First-principles data

compound  method  remark  shortest Al-V interatomic distance [Å]  nearest-neighbor V-V distance [Å]
A15 V₃Al  rev-vdW-DF2  has imaginary modes  2.671  2.389